Simulation summary

formula	case	functional	H-N distance (bond that the reaction forms) [Å]	H-N Mayer bond order (bond that the reaction forms)
product complex of the gas-phase protolysis Ir(Me-amd)(CO)2 + CH3OH → Ir(CH3O)(CO)2 + HMe-amd	singlet; HMe-amd: N,N'-dimethylacetamidine, Me-amd: N,N'-dimethylacetamidinate	ωB97X-D3(BJ)	1.04	0.89